First-principles data

Crystal	System	Method	Remark	Minimum N-Hf distance between adsorbate N and surface Hf [Å]	Minimum Hf-O distance between adsorbate Hf and surface O [Å]	Shortest O-H···N hydrogen bond length, from surface H to acceptor N [Å]	Largest change in d(Hf–N) from the free to the adsorbed molecule [Å]	Largest change in d(C–N) from the free to the adsorbed molecule [Å]	Largest change in d(C–H) from the free to the adsorbed molecule [Å]
Hf(NMe2)4 adsorbed on hydroxylated monoclinic HfO2(-111), with 2.3 terminal OH and 2.3 bridging OH per nm²	coverage 0.76 per nm², intact	r2SCAN+rVV10	at best metastable, as a reacted form is lower in r2SCAN+rVV10	2.35	2.14	1.75	0.300	0.038	-0.011